monoclinic YBe2AlB12 [No. 15]
functional: r2SCAN
theoretical density: 3.28 g/cc
formation energy ΔEcp relative to the most competing phases: 87 meV atom⁻¹
cohesive energy: 5.78 eV atom⁻¹
electronic DOS g(EF): 0.04 per eV per atom

La4Zn2TaVO12 [P-1]
functional: r2SCAN
heat of formation: -3.1 eV atom⁻¹

cubic Na3SbO3 [No. 217]
functional: r2SCAN
theoretical density: 3.74 g/cc
formation energy ΔEcp relative to the most competing phases: -51 meV atom⁻¹
cohesive energy: 3.74 eV atom⁻¹

orthorhombic HfCoP(210) [No. 62], spin-restricted
functional: r2SCAN+rVV10
electron work function: 4.1 eV

hexagonal Re3B4(10-13) [No. 194]
functional: r2SCAN
electron work function: 5.3 eV

tetragonal ordered Ga2Sn0.5Ge0.5S [No. 82]
functional: r2SCAN
magnetic moment: 0.0 Bohr magnetons per atom

cubic ordered RhIn0.5Ga0.5(110) [No. 225]
functional: r2SCAN+rVV10
surface formation energy: 1.4 J/m²

GaAlP2 [P-4m2]
functional: derived from a search for surface states (r2SCAN)
remark: may differ on a face or cut of like energy
semi-local surface gap normalised to the bulk value, Eg,surf/Eg,bulk: 76 %

orthorhombic ordered Hg0.25Cd0.75O [No. 31]
functional: r2SCAN
theoretical energy band gap: 0.0 eV

monoclinic BeAl2SnN4 [No. 7]
functional: r2SCAN
theoretical density: 4.60 g/cc
formation energy ΔEcp relative to the most competing phases: 42 meV atom⁻¹
cohesive energy: 5.20 eV atom⁻¹

orthorhombic gallium(III) sulfide [No. 20]
functional: DD-RSH-CAM with spin-orbit coupling
theoretical smallest vertical gap relative to the band gap Eg, both from DD-RSH-CAM: 0.00 eV

tetragonal PbMo6O12 [No. 87]
functional: HSE06
magnetic moment: 0.0 Bohr magnetons per atom